Calculated properties

Formula	Space group	System	Method	Result
SrMgSn3	I-4m2	-	GGA-PBEsol	density of states within about 0.2 eV of the Fermi level 0.495 states/eV per atom; shear modulus (Hill average) 7.41 GPa; Young's modulus (Hill average) 20.95 GPa; elastic constant C11 45.55 GPa; elastic constant C12 33.66 GPa; elastic constant C13 36.24 GPa
Ti2S2SeTe	P3m1, #156	-	r2SCAN+D3(BJ)	density of states within about 0.2 eV of the Fermi level 0.370 states/eV per atom
Sc2HfAlN	P4/mmm, #123	on the lattice of Sc2TiAlN	LDA+SOC	density of states within about 0.2 eV of the Fermi level 0.514 states/eV per atom
MnFe2ZnN	P4/mmm, #123	+2% biaxial strain in the (110) plane, other dimensions held	PBEsol+SOC	density of states within about 0.2 eV of the Fermi level 1.000 states/eV per atom; largest spin moment on one atom 3.040 μB; largest orbital moment on one atom, in size 0.072 μB
TaRhZn2	P4mm, #99	-	HSE06	density of states within about 0.2 eV of the Fermi level 0.187 states/eV per atom; mean Fermi velocity 3.612 10⁵ m/s
Zr4AlGe	I422, #97	-	r2SCAN+SOC	density of states within about 0.2 eV of the Fermi level 0.689 states/eV per atom
W7Cu	C2/m, #12	on the lattice of W7Ag	HSE06	density of states within about 0.2 eV of the Fermi level 0.335 states/eV per atom
PtPdSi	P4/nmm, #129	-	optB86b-vdW	density of states within about 0.2 eV of the Fermi level 0.160 states/eV per atom
LaPdAuAg	R3m, #160	-	r²SCAN	density of states within about 0.2 eV of the Fermi level 0.369 states/eV per atom; mean Fermi velocity 5.813 10⁵ m/s; Drude plasma energy (mean over directions) 4.192 eV; Drude plasma energy (in the basal plane) 4.702 eV; Drude plasma energy (along c) 2.918 eV; resistivity times mean free path, ρλ (mean over directions) 18.48 10⁻¹⁶ Ω m²
TiSnO	P3m1	on the lattice of HfSnO	HSE06	density of states within about 0.2 eV of the Fermi level 0.476 states/eV per atom; mean Fermi velocity 4.926 10⁵ m/s
SrCuFeB2	I-4m2, #119	-	HISS	density of states within about 0.2 eV of the Fermi level 0.281 states/eV per atom; spin polarisation near the Fermi level -0.90 %; largest spin moment on one atom 2.896 μB
Nb4CN	Cmmm, #65	on the lattice of Hf4CN	GGA-PBEsol	density of states within about 0.2 eV of the Fermi level 0.751 states/eV per atom